{"compound": "Sr-Pd-Ga compound SrPd₆Ga₄", "space_group": "P6̄m2, hexagonal", "method": "r²SCAN", "average formation energy E_f for a vacancy set [eV]": 0.99}
{"compound": "Ga2 Si1 Te1", "space_group": "I4̄2d, tetragonal", "system": "substitutional C impurity at the Ga site", "method": "the study of a defect in HSE06 (with r2SCAN's lattice and size correction)", "HSE06 donor charge transition level below the conduction band minimum [eV]": 1.32, "defect acceptor ionization energy E_A − E_V calculated with HSE06 [eV]": 0.80, "HSE06 trap depth of the deepest defect level, relative to the nearest band edge [eV]": 0.66}
{"compound": "Lu15YO16Se8", "space_group": "Cm", "system": "(130) surface", "method": "r²SCAN", "specific surface energy [J/m²]": 0.90}
{"compound": "cadmium zinc sulfide (Cd₃ZnS₄)", "space_group": "P4̄3m, cubic", "system": "neutral vacant Zn site, zinc-rich environment", "method": "r²SCAN", "defect formation energy [eV]": 4.69}
{"compound": "TaGe2", "space_group": "P6222", "system": "(11-21) surface", "method": "RPBE", "RPBE molecular adsorption energy of N₂ [eV]": -0.68}
{"compound": "Sr-Au-In compound SrAu₅In", "space_group": "I4̄m2, tetragonal", "method": "r2SCAN+rVV10", "atomic volume [A^3/atom]": 20.4}
{"compound": "scandium tin germanide (Sc₁₅SnGe₃₂)", "space_group": "Cm, monoclinic", "method": "r²SCAN", "calculated density [g cm⁻³]": 5.76, "decomposition energy ΔE_d (compound minus competing phases) [meV atom⁻¹]": 69, "cohesive energy [eV/atom]": 4.40, "N(E_F) [per eV per atom]": 0.42}
{"compound": "NdNiAl4", "space_group": "Cmcm", "method": "r²SCAN", "modulus of rigidity [GPa]": 66, "modulus of elasticity in tension [GPa]": 160}
{"compound": "Ga15 Ni1 O48 Si16", "space_group": "P31m, trigonal", "method": "r²SCAN", "calculated density [g cm⁻³]": 4.22, "decomposition energy ΔE_d (compound minus competing phases) [meV atom⁻¹]": 106, "cohesive energy [eV/atom]": 5.65}
{"compound": "alpha-sodium molybdate", "method": "G₀W₀@r2SCAN (with r2SCAN's spin-orbit coupling added)", "lowest direct bandgap relative to the fundamental bandgap (one-shot GW with spin-orbit interaction) [eV]": 0.02}
{"compound": "Hf4GaC3", "space_group": "P63/mmc", "method": "r²SCAN", "calculated density [g cm⁻³]": 11.84, "decomposition energy ΔE_d (compound minus competing phases) [meV atom⁻¹]": -2, "cohesive energy [eV/atom]": 7.38, "N(E_F) [per eV per atom]": 0.15}
{"compound": "scandium cobalt carbide (ScCo₃C)", "space_group": "Pm3̄m, cubic", "system": "(100) facet", "method": "r²SCAN", "adsorption energy E_ads of H at the r2SCAN level [eV]": -1.43}
{"compound": "Ho3Tl", "space_group": "Pm-3m", "system": "(111) surface", "method": "r²SCAN", "specific surface energy [J/m²]": 1.02}
{"compound": "Ga2 Ge2 O7", "space_group": "C2/c, monoclinic", "system": "(001) facet", "method": "r²SCAN", "specific surface energy [J/m²]": 1.13}
{"compound": "scandium hafnium oxide (Sc₄Hf₃O₁₂)", "space_group": "P1̄, triclinic", "system": "substitutional Bi impurity at the Hf site", "method": "the study of a defect (r2SCAN, against HSE06's band edges)", "defect formation energy (DFE) with E_F at the center of the band gap, under defect-favoring growth conditions [eV]": 0.43}
{"compound": "LiSr8", "space_group": "I4/mmm", "method": "r²SCAN", "max. atomic moment [Bohr magnetons]": 0.05, "magnetic polarization J [T]": 0.00, "absolute spin polarisation at the Fermi level [%]": 0.00}
{"compound": "CaZn2Sb2", "space_group": "P-3m1", "method": "r²SCAN", "calculated density [g cm⁻³]": 5.40, "decomposition energy ΔE_d (compound minus competing phases) [meV atom⁻¹]": -43, "cohesive energy [eV/atom]": 2.59}
{"compound": "double perovskite NaLa₂RuO₆", "method": "r²SCAN", "bulk modulus [GPa]": 116}
{"compound": "barium palladium sulfide (BaPd₂S₄)", "space_group": "P2₁/m, monoclinic", "system": "(001) facet", "method": "r²SCAN", "remark": "may be polar", "specific surface energy [J/m²]": 0.67}
{"compound": "Nd4Ni3Ga", "space_group": "Pmm2", "method": "r²SCAN", "calculated density [g cm⁻³]": 7.47, "decomposition energy ΔE_d (compound minus competing phases) [meV atom⁻¹]": 22, "N(E_F) [per eV per atom]": 0.68}
{"compound": "Co-Cu compound CoCu", "space_group": "P3m1, trigonal", "system": "(0001) facet", "method": "r²SCAN", "specific surface energy [J/m²]": 1.55}
{"compound": "Sb4 Se1 Te5", "space_group": "P2/m, monoclinic", "method": "r2SCAN+rVV10", "calculated density [g cm⁻³]": 6.25, "decomposition energy ΔE_d (compound minus competing phases) [meV atom⁻¹]": 1, "cohesive energy [eV/atom]": 2.80}
{"compound": "Al1 C1 O1 Sc1", "space_group": "R3̄m, rhombohedral", "system": "(011̄5) facet", "method": "r2SCAN+rVV10", "specific surface energy [J/m²]": 1.90}
{"compound": "Pb2CdTeO6", "space_group": "C2/c", "method": "HSE", "atomic volume [A^3/atom]": 14.2}